Q: What does r2SCAN meta-GGA give for Ir4CuGa3 (I4/mmm)?
A: The B_0 is 251 GPa.

Q: What does r2SCAN meta-GGA give for Mn3Ga (Fm-3m)?
A: The B_0 is 93 GPa.